Calculations on the reaction Hf(py)* + 4 F* → Hf vacancy + HfF4(py)(g) (py = pyridine) at a top Hf atom (originally bonded to 5 F and 1 O) on amorphous HfO2 with 6.7 F/nm² (surface area of 1.19 nm² per cell) with HSE06-D3(BJ)//r²SCAN+rVV10 (remark: not checked against measurements; a state may be metastable; one patch of a glass that a learned potential made; the surface is metastable, as it has a lower form) yield a desorption energy of the etch product of 4.14 eV.

Calculations on the reaction Mg(PEt3)* + 2 Cl* → Mg vacancy + MgCl2(PEt3)(g) at a top Mg atom (originally bonded to 5 Cl) on (10-14) MgCl2 surface (surface area of 1.56 nm² per cell) with RPBE//r²SCAN+rVV10 (remark: not checked against measurements) yield a desorption energy of the etch product of 1.37 eV.

With HSE06-D3(BJ)//r²SCAN+rVV10, we obtain for the reaction La(PMe3)* + 3 F* → La vacancy + LaF3(PMe3)(g) at a top La atom (originally bonded to 9 F) on (0001) LaF3 surface (surface area of 1.33 nm² per cell) (remark: not checked against measurements) a desorption energy of the etch product of 5.99 eV.

Calculations on the reaction AlCl3* → AlCl3(g) at the added Al atom (originally bonded to 5 F) on α-AlF3(01-12) with one extra AlF3 formula unit (surface area of 1.92 nm² per cell) with RPBE//r²SCAN+rVV10 (remark: not checked against measurements; a state may be metastable) yield a desorption energy of the etch product of 1.05 eV.

Calculations on the reaction Ni(NH3)2* + 2 Cl* → NiCl2(NH3)2(g) at the added Ni atom (originally bonded to 4 Cl) on NiCl2(10-14) + 1 NiCl2 unit (surface area of 1.44 nm² per cell) with rev-vdW-DF2//r²SCAN+rVV10 (remark: not checked against measurements; another spin state is close in energy; its electronic state is in doubt) yield a desorption energy of the etch product of 1.13 eV.

With r²SCAN+rVV10, we obtain for the reaction RuCl2(CO)2* → RuCl2(CO)2(g) at the added Ru atom (originally bonded to 3 Ru) on Ru(0001) with one atom added on the surface (surface area of 1.57 nm² per cell) (remark: not checked against measurements; a state may be metastable; its electronic state is in doubt) a desorption energy of the etch product of 5.01 eV.

With r²SCAN+rVV10, we obtain for the reaction Zr(CF3COO)3* + F* → Zr vacancy + ZrF(CF3COO)3(g) at a top Zr atom (originally bonded to 6 F) on β-phase ZrF4(100) (surface area of 1.54 nm² per cell) (remark: not checked against measurements) a desorption energy of the etch product of 4.72 eV.

With r²SCAN+rVV10, we obtain for the reaction Ga(C2H5)* + 2 F* → Ga vacancy + GaF2(C2H5)(g) at a top Ga atom (originally bonded to 5 F) on GaF3(01-12) surface at its five-coordinated site (surface area of 2.01 nm² per cell) (remark: not checked against measurements; a state may be metastable) a desorption energy of the etch product of 3.94 eV.

With RPBE//r²SCAN+rVV10, we obtain for the reaction IrCl2(CO)2* → IrCl2(CO)2(g) at the added Ir atom (originally bonded to 3 Ir) on Ir(111) with an adatom (1.59 nm² cell) (remark: not checked against measurements; a state may be metastable; a structure isn't fully relaxed) a desorption energy of the etch product of 2.17 eV.

Calculations on the reaction Zr(CH3)3* + F* → Zr vacancy + ZrF(CH3)3(g) at a top Zr atom (originally bonded to 6 F) on amorphous ZrF4 (surface area of 1.39 nm² per cell) with ωB97M-V//r²SCAN+rVV10 (remark: not checked against measurements; one site of one small amorphous model) yield a desorption energy of the etch product of 2.38 eV.

With r²SCAN+rVV10, we obtain for the reaction ScI2* + F* → Sc vacancy + ScFI2(g) at a top Sc atom (originally bonded to 6 F) on six-coordinated surface site of ScF3(100) (surface area of 1.62 nm² per cell) (remark: not checked against measurements; includes a rearrangement of the surface; the vacancy's form may be peculiar to r2SCAN+rVV10) a desorption energy of the etch product of 4.86 eV.

With rev-vdW-DF2//r²SCAN+rVV10, we obtain for the reaction HfCl* + 3 F* → Hf vacancy + HfF3Cl(g) at a top Hf atom (originally bonded to 6 F) on amorphous HfF4 (surface area of 1.39 nm² per cell) (remark: not checked against measurements; one site of one small amorphous model) a desorption energy of the etch product of 2.22 eV.

Calculations on the reaction Mg(HCOO)* + F* → Mg vacancy + MgF(HCOO)(g) at a top Mg atom (originally bonded to 5 F) on MgF2(110) (1.58 nm² cell) with rev-vdW-DF2//r²SCAN+rVV10 (remark: not checked against measurements) yield a desorption energy of the etch product of 5.34 eV.

Calculations on the reaction Zr(HCOO)4* + 4 H* (on O) → Zr vacancy holding 4 H + Zr(HCOO)4(g) at a top Zr atom (originally bonded to 6 O) on bare monoclinic ZrO2(-111) (1.33 nm² cell) with ωB97M-V//r²SCAN+rVV10 (remark: not checked against measurements; a state may be metastable) yield a desorption energy of the etch product of 6.31 eV.

Calculations on the reaction AlI3* → Al vacancy + AlI3(g) at a top Al atom (originally bonded to 2 O and 2 F) on amorphous Al2O3 with 7.2 F per nm² (1.11 nm² cell) with r²SCAN+rVV10 (remark: not checked against measurements; a state may be metastable; one patch of a glass that a learned potential made; the surface is metastable, as it has a lower form) yield a desorption energy of the etch product of 1.96 eV.

Calculations on the reaction Sn(py)2* + 4 F* → Sn vacancy + SnF4(py)2(g) (py = pyridine) at a top Sn atom (originally bonded to 6 F) on (001) SnF4 surface (surface area of 1.65 nm² per cell) with r²SCAN+rVV10 (remark: not checked against measurements; a state may be metastable) yield a desorption energy of the etch product of 4.50 eV.